Calculated properties

compound; space group; case; lab value; theory; result
TaNb2C3; P-3m1; neutral Nb-on-Ta antisite, 24-atom cell, from the pure elements; -; SevenNet-0 (machine-learned potential); E_f 0.3 eV
tin monophosphide (SnP); P-3m1, trigonal; -; a = 4.392, c = 6.04 Å (hexagonal); GGA-PBE; "cell parameter a 4.162 Å; c-axis lattice parameter 6.952 Å"
thorium hexaboride (ThB6); Pm-3m, cubic; -; -; AM05; density of states within about 0.4 eV of the Fermi energy 0.252 states/eV per atom
LaTaO4; Cmc21; P substituting for O (site 1 of 4), 6.25% P; -; r²SCAN; "cell parameter a 4.184 Å; unit-cell edge length b 14.76 Å; c-axis lattice parameter 5.537 Å; average nearest-neighbor distance at the 2-coordinate dopant site 2.472 Å; lattice volume change on a per-atom basis 3.917 %"
SnWS3Se; P3m1, trigonal; P_Se, 1 in 4; -; r2SCAN+D3(BJ); "cell parameter a 3.409 Å; c-axis lattice parameter 12.24 Å; average nearest-neighbor distance at the 3-coordinate dopant site 2.436 Å; lattice volume change on a per-atom basis -1.023 %"
ordered Hf0.5Zr0.5S2; C2/m, monoclinic; sheet, 1 layer; -; HSE06@PBE; calculated Eg^dir 2.096 eV
Zn2Cd2S3Se; Cm; -; -; GGA-PBEsol; average electron effective mass 0.12 m_0
ordered Sn0.5Ge0.5O2; P2_1/c, monoclinic; (010) surface plane, 7.0 Å film; -; GGA-PBE; E_vac − E_VBM 8.0 eV
GaAlNP; P3m1, trigonal; (11-20) surface plane, 5.3 Å film; -; HSE; calculated Eg^dir 2.229 eV
AlBN2; P3m1; (11-20) surface, 8.6 Å film; -; DFT-LDA; E_vac − E_VBM 5.4 eV
tungsten molybdenum sulfide W2MoS6; -; neutral Mo_W (site 1 of 2) in a sheet, 27-atom cell; -; DFT-LDA; EA 4.2 eV
LiNbO3-type zinc metatitanate; -; -; -; GGA-PBE; V/N 11 A^3/atom